cleavage of SiH3CH3* into SiH2CH3* + H* on a tetragonal WSi2(112) slab terminated by Si and pre-covered by 4.8 CH3 per nm², in-plane cell area 1.24 nm² | RPBE//rev-vdW-DF2 (remark: the surface itself rearranges; the layer rearranges into a higher form than its reference, and a lower one may exist; the barrier may be too low, as DFT didn't follow the whole path; DFT didn't follow the whole path; the reactant is unbound in this method, so this means little) | activation barrier from the adsorbed reactant: 1.76 eV
c-Si, In_{Si}-Pt_{Si} complex, ground-state structure at each charge state q | DFT-HSE06 | relaxation volume (charge 0): 10.3 Å³ | slope of the formation energy with tensile biaxial strain in the (001) plane (charge 0, minimum over orientations): -120 meV/% | slope of the formation energy with tensile biaxial strain in the (001) plane (charge 0, maximum over orientations): -59 meV/% | slope of the formation energy with tensile strain under uniaxial stress along [110] (charge 0, minimum over orientations): -111 meV/% | slope of the formation energy with tensile strain under uniaxial stress along [110] (charge 0, maximum over orientations): -1 meV/%
gaseous SbHF2, name: difluorohydridoantimony | binary-encounter-Bethe (BEB) theory on G0W0 levels//ωB97X-D3(BJ) (remark: this method missed its lab check) | peak total electron-impact ionization cross section: 6.54 Å²
initially bare m-WO3(001) after substitution of 0.9 O/nm² by 2 F per O removed, surface area of 1.08 nm² per cell | r²SCAN+rVV10 | highest occupied level of the slab's upper half (relative to vacuum): -8.52 eV | lowest unoccupied level of the slab's upper half (relative to vacuum): -6.94 eV
structural model 2 of SiO2 on (111)-oriented Si, Si dangling bond (backed by three O) (charge +1; 1.0 Å into the amorphous SiO2 from the interface; nearest its centre are Si at 0.0 Å, O at 1.6 Å and O at 1.6 Å) in a stack | PBEsol on HSE06 geometries (remark: atoms' shifts narrowly missed their lab check; one small model of the interface) | initial-state Si 2p binding-energy shift caused by the defect (one atom 3.1 Å from the defect's centre): 0.75 eV | initial-state Si 2p binding-energy shift caused by the defect (one atom 3.2 Å from the defect's centre): 0.67 eV | initial-state Si 2p binding-energy shift caused by the defect (one atom 3.3 Å from the defect's centre): 1.29 eV | initial-state O 1s binding-energy shift caused by the defect (one atom 3.3 Å from the defect's centre, the lower in value of 2 sorts there): 0.68 eV | initial-state O 1s binding-energy shift caused by the defect (one atom 3.3 Å from the defect's centre, the higher in value of 2 sorts there): 0.74 eV | initial-state O 1s binding-energy shift caused by the defect (one atom 3.4 Å from the defect's centre, the lower in value of 2 sorts there): 0.34 eV
InGaZnO4 (amorphous, quench rate = 270 K/ps), O atom (bonded to 2 Ga and 1 Zn; 3.80 Å from the defect) at interstitial H (charge +1; as a hydroxyl; nearest metals Zn at 2.3 Å, Zn at 2.5 Å, Ga at 2.7 Å, Ga at 3.0 Å and In at 3.0 Å) | LAK on r²SCAN geometries (remark: such values missed their lab check; a learned potential made the glass) | quadrupole coupling C_Q of ¹⁷O: 5.49 MHz
2-atom Sb cluster on the bare InP(110) surface, unreacted adsorbed state | DFT-PBEsol (remark: the same calculation in r2SCAN+rVV10 missed its lab check) | energy of the heaped or upright form less the flat-lying form: 1.19 eV
V,N-codoped polar orthorhombic HfO2 (Pca2₁) with V on 12.5% of cation sites and N on 6.25% of anion sites, fully relaxed Hf28V4O60N4 supercell, one special quasi-random structure | r²SCAN+rVV10 | mean Born effective charge of V: 4.64 e | mean Born effective charge of Hf: 5.32 e | mean Born effective charge of O: -2.63 e | mean Born effective charge of N: -2.34 e
bare (100) face of TiN, O atom (bonded to C and Si, and to Ti of the surface; O-C 1.43 Å, O-Si 1.70 Å, O-surface Ti 2.21 Å) of intact adsorbed Si(OEt)4, coverage 0.86 × 10¹⁴ cm⁻² | r²SCAN ΔSCF on r²SCAN+rVV10 geometries (remark: not checked against measurements) | initial-state part of the O 1s shift (relative to O bonded to C and Si in gaseous Si(OEt)4, after adding the adsorbate-free surface's work function): 0.70 eV
MFM capacitor of tetragonal (P4mm) KNbO3 (001) with its Ru-terminated RuAl(001) top and bottom electrodes shorted, film of 16 cation layers, bottom termination NbO2, top termination KO, CsCl-structure RuAl electrodes matched to the film lattice, ideal abrupt interfaces, single-domain, P directed away from the bottom interface, planes numbered from the bottom interface | r²SCAN+rVV10 (remark: not checked against measurements; the electrode is strained by up to 5.8%) | density of states at the Fermi level in cation plane 1: 0.11 per eV per cation | density of states at the Fermi level in cation plane 2: 0.0053 per eV per cation | density of states at the Fermi level in cation plane 3: 0.0075 per eV per cation | density of states at the Fermi level in cation plane 4: 0.00014 per eV per cation | density of states at the Fermi level in cation plane 5: 0.00094 per eV per cation | density of states at the Fermi level in cation plane 6: 1.6e-05 per eV per cation
H–Ge(111) (one H on each surface Ge), ordered monolayer of the alkene C8H8 (Ge-H* + R-CH=CH2 → Ge-CH2CH2R*, R = phenyl), coverage 3.61 molecules nm⁻², 2 per surface cell | rev-vdW-DF2 (remark: this kind of calculation missed its lab check) | monolayer thickness (from the uncoated surface's top atom to the molecules', not counting H): 6.9 Å
rutile TiO2, Pd_{Ti}, charge +2, spin 1, about Cs symmetry, nucleus: Ti with 6 O at 1.81 to 2.14 Å, 2.14 Å from the atom with the most spin | DFT-HSE06 (remark: hardly checked against measurements for such a metal; a lower, rearranged state exists) | isotropic ⁴⁷Ti hyperfine coupling a: 3.04 MHz | axial ⁴⁷Ti hyperfine coupling b (A∥ = a + 2b): -0.06 MHz
hexagonal La2O3 (No. 164), F_{O}-Sr_{La} complex, charge 0, on the O site with 6 La at 2.73 Å, atom: Sr with 6 O at 2.40 to 2.85 Å and 1 F at 2.80 Å, part of the defect | DFT-r2SCAN | Bader charge of Sr (ground state): 1.58 e
h-BN, C_{N}-v_{N} complex, at the measured lattice, charge +1, spin 1/2, about Cs symmetry, nucleus: N with 3 B at 1.41 to 1.47 Å, 2.48 Å from the atom with the most spin | DFT-HSE06 | isotropic ¹⁴N hyperfine coupling a: 1.63 MHz | axial ¹⁴N hyperfine coupling b (A∥ = a + 2b): 2.37 MHz | quadrupole coupling eQVzz/h of ¹⁴N: -0.73 MHz | field-gradient asymmetry η: 0.60 | net spin on the atom (in its Voronoi cell): 0.043 electrons | net s spin on the atom (in its PAW sphere): 0.001 electrons
gaseous MnCp(CO)(PF3), name: carbonyl(cyclopentadienyl)(trifluorophosphine)manganese | r²SCAN-D4//ωB97X-D3(BJ) (remark: a ground state's spin is unsure) | electronic energy of the singlet relative to the triplet: 0.14 eV
hexagonal Ti (No. 194), Cd diffusion via vacancies, Ti-site substitutional–vacancy pair, vacancy also on the Ti site | DFT-r2SCAN (remark: not checked against measurements; a structure wasn't relaxed in its final electronic state) | migration barrier (within the (001) plane): 0.67 eV | upper bound on the migration barrier (in all three dimensions): 0.87 eV | top of the highest hop in which the guest moves (above the lowest guest-vacancy pair): 0.67 eV | solute-vacancy binding energy (positive if they attract): 0.19 eV
shorted MIM capacitor with a wurtzite Al0.67Sc0.33N(0001) dielectric and Pt(111) electrodes, 8 cation planes thick, ordered alloy with zigzag chains of the rarer cation, fcc Pt strained to fit the film, abrupt single-domain model, polarized from bottom to top, with one added N atom in the top electrode, one per 55 Å², neutral cell | r²SCAN+rVV10 (remark: not checked against measurements) | distance from the added N to the nearest Pt (after relaxation): 1.95 Å
zinc-blende CdTe (F-43m), Ta on Cd's site, net spin 1 μB at charge +2 and 2 μB at charge +1 | DFT-r2SCAN (remark: this method missed its lab check) | transition level above valence band (+2/+1): 0.30 eV | transition level below conduction band (+2/+1): 0.88 eV
cubic Al-Sc compound Al3Sc (No. 221), N_{i}-v_{Sc} complex | LAK + defect scattering theory (remark: not checked against measurements) | residual resistivity in the dilute limit: 24.0 μΩ cm per at.%
decomposition of Co(CO)3(NO)* to Co(CO)3* + NO* on H-covered Al/Co-terminated CoAl(110) at 4.4 H/nm², in-plane cell area 0.91 nm² | r²SCAN+rVV10//rev-vdW-DF2 (remark: the same calculation in rev-vdW-DF2 missed its lab check on clean surfaces' barriers; the program warned about an electronic state; the slab's lower magnetic state isn't used) | activation barrier from the adsorbed reactant: 1.02 eV | energy of the transition state relative to the gas-phase reactant: -2.40 eV
COOH adsorbed on Ru(10-15) precovered with 1.2 chd per nm², 1.69 nm² cell, chd: 1,3-cyclohexadiene | rev-vdW-DF2 | shortest bond from adsorbate O to surface Ru: 2.11 Å | shortest bond from adsorbate C to surface Ru: 2.03 Å | longest O-C bond length within the adsorbate: 1.35 Å | O-H bond length within the adsorbate: 0.98 Å
MgO (Fm-3m), Bi on Mg's site, charge +3 | DFT-r2SCAN | distance from Bi to O (the 6 nearest O): 2.09 Å | stretching force constant between Bi and O (the 6 nearest O): 12.0 eV/Å²
α-Fe, Sc_{Fe} | RPBE | local moment on the solute: -0.3 μB | change in the total moment from the defect: -3.9 μB
AlAs (F-43m), under a constant hydrostatic pressure of 4 GPa | DFT-PBEsol | lattice constant a: 5.582 Å [measured: AlAs (zincblende, F-43m) at ambient pressure: a = 5.661 Å (298 K)]